Simulation summary

Compound; Space group; Functional; Average distance from Sb to its 8 nearest neighbors [Å]
Ca₆PdSb₂Au₃; No. 71; r²SCAN; 3.237
Na4Mg2Zn2Sb3As; Fmm2; HSE06; 2.986